DFT results

Si₃₀C₁₀O₅₅H₃₀ supercell representing OSG (SiCOH) with 1 terminal methyl per 3 Si, one Kr atom, at one cell's lowest site, centred 3.23 Å from the nearest atom of the undisturbed glass, closest contact Kr to H 3.25 Å / r²SCAN+rVV10 (remark: not checked against measurements; the glass is a bond-switching model) / ΔE_sol (free gas → dissolved state, negative if exothermic) -0.28 eV / change in zero-point energy on dissolution 0.01 eV
TiN (space group Fm3̄m), Ta interstitial / PBEsol on r²SCAN geometries (remark: not checked against measurements; it pushes an atom of Ti off its site) / Ta defect formation energy (reference: elemental bulk Ta) 10.05 eV
B- and P-doped silica glass with B:P:Si = 3:2:14 (simulated as Si₂₈B₆P₄O₇₅), one He atom, at one cell's lowest site, centred 2.97 Å from the nearest atom of the undisturbed glass, closest contact He to O 2.97 Å / r²SCAN+rVV10 (remark: not checked against measurements; the glass is a bond-switching model) / ΔE_sol (free gas → dissolved state, negative if exothermic) -0.04 eV / change in zero-point energy on dissolution 0.02 eV
amorphous SiO_x network with stoichiometry x = 1.5 (represented by Si₄₄O₆₆), one H2O molecule, at one cell's lowest site, centred 2.77 Å from the nearest atom of the undisturbed glass, closest contact H to O 1.92 Å / PBE0-D3(BJ) on r²SCAN+rVV10 geometries (remark: not checked against measurements; the glass is a bond-switching model) / ΔE_sol (free gas → dissolved state, negative if exothermic) -0.57 eV
densified form of amorphous SiO₂, one CO molecule, at one cell's lowest site, centred 2.99 Å from the nearest atom of the undisturbed glass, closest contact O to O 2.91 Å / rev-vdW-DF2 on r²SCAN+rVV10 geometries (remark: not checked against measurements; the glass is a bond-switching model) / ΔE_sol (free gas → dissolved state, negative if exothermic) -0.26 eV
TiTaN₂ (space group I4₁/amd), W interstitial, an ordered alloy / PBEsol on r²SCAN geometries (remark: not checked against measurements) / W defect formation energy (reference: elemental bulk W) 9.85 eV
Na-atom interstitial in amorphous SiCN:H film material with hydrogen concentration of 21 at.%, charge +1, Fermi level at mid-gap, mean over cells' lowest sites / r²SCAN+rVV10 on r²SCAN geometries (remark: not checked against measurements; the glass is a bond-switching model; the guest binds to a flaw of the glass in some cells; the glass settled further in some cells) / solution energy with respect to elemental bulk Na -0.87 eV / dissolution energy with respect to a free Na atom -2.00 eV
non-crystalline HfAl₂O₅, one H2O molecule, at one cell's lowest site, centred 0.94 Å from the nearest atom of the undisturbed glass, closest contact H to O 1.38 Å / r²SCAN+rVV10 (remark: not checked against measurements; a learned potential made the glass; bonds of the glass change; for the intact gas, which may also react with the glass; counted from a lower form of the glass) / ΔE_sol (free gas → dissolved state, negative if exothermic) -0.82 eV / change in zero-point energy on dissolution 0.09 eV